Computed values

crystal & space group & method & principal refractive index at 589 nm (axis inclined 49° to c) & n(589 nm) at 28° from the a axis & refractive index along the b axis at 589 nm \\
\hline
CsNaAgCl3 & P21/m & r²SCAN+rVV10 shifted to the HSE06 gap & 1.71 & 1.73 & 1.73 \\